When the monoclinic Hf₂Nb₃C₂N₃(100) surface [C2/m] (9.2-Å-thick slab) is calculated with optB88-vdW (remark: doubtful: it includes the strain energy of another functional's geometry), the γ_surf is 3.88 J m-2.